monoclinic InNbO4(010) deposited on tetragonal AgInS2(101) was studied in r²SCAN+rVV10, where its W_sep equals 0.763 J/m^2, its shortest nearest-neighbor distance across the interface equals 2.09 Å and its dipole-induced potential shift at the interface equals -0.588 eV.